Calculated properties

compound, system, theory, remark, "Ga 2p3/2 core-level binding energy (CLBE, from the surface's pre-adsorption vacuum level, aligned to one measured peak) [eV]"
clean GaN(10-10) surface, "surface Ga atom (bonded to 3 N, and to O of the adsorbate; 0.1 Å below the adsorbate-free surface's top heavy atom) beside adsorbed atomic O, coverage 1.01 per nm²", PBEsol ΔSCF on r2SCAN+rVV10 geometries, "its lab check passed, but had no case like this; its calibration, in a metal, may not carry over", 1121.90
"hydroxylated β-Ga2O3(010), with 5.8 terminal OH and 5.8 bridging OH per nm²", "Ga atom (in C2H5Ga; bonded to C, and to 4 O of the surface) of the adsorbed product of the step O-H* + O-GaEt2* → (O)2GaEt* + C2H6 (earlier: GaEt3 binds at O-H and loses Et as C2H6), coverage 0.73 per nm²", PBEsol ΔSCF on r2SCAN+rVV10 geometries, "its lab check passed, but had no case like this; its calibration, in a metal, may not carry over; the product may have lower forms", 1121.86
bare GaAs(110), "surface Ga atom (bonded to 3 As, and to N of the adsorbate; 0.3 Å below the adsorbate-free surface's top heavy atom; one of 2 alike) beside intact adsorbed Ti(NMe2)4, coverage 0.74 per nm²", r2SCAN ΔSCF on r2SCAN+rVV10 geometries, "its lab check passed, but had no case like this; its calibration, in a metal, may not carry over", 1121.75